DFT results

Q: What does PBEsol ΔSCF on r²SCAN+rVV10 geometries give for a Mg atom (in C5H5Mg; bonded to 5 C, and to 3 O of the surface) of the adsorbed product of the step O-H* + MgCp2 → O-Mg(C5H5)* + CpH on hydroxylated wurtzite ZnO(10$\bar{1}$0), with 3.0 terminal OH, 3.0 bridging OH and 3.0 H$_2$O per nm² of surface (coverage 0.75 per nm²) (remark: not checked against measurements; the product may have lower forms)?
A: The core-level shift ΔE$_B$ of Mg 2p3/2 referenced to Mg bonded to 10 C in isolated Cp2Mg molecules is -1.94 eV.

Q: What does PBEsol ΔSCF on r²SCAN+rVV10 geometries give for a surface Mg atom (bonded to 5 O; 2.2 Å below the adsorbate-free surface's top heavy atom) beside the adsorbed product of the step Si2Cl6 → SiCl3* + SiCl3* (SiCl3 = trichlorosilyl) on clean (100)-oriented MgO surface (coverage 0.71 per nm²) (remark: its lab check passed, but had no case like this; the product may have lower forms)?
A: The magnesium 2p3/2 core-electron binding energy shift (ΔCEBE) from the same level in the substrate is 0.47 eV.

Task: estimate the PBEsol ΔSCF on r²SCAN+rVV10 geometries result for a Mg atom (bonded to 2 C, and to 4 W of the surface) of intact adsorbed MgCp2 on bare W(110) (coverage 0.88 per nm²) (remark: not checked against measurements; partly dissociated, with a bond stretched by over 18%).
Answer: core-level Mg 2p3/2 binding-energy shift (relative to Mg bonded to 10 C in gaseous MgCp2, after adding the adsorbate-free surface's work function) -1.89 eV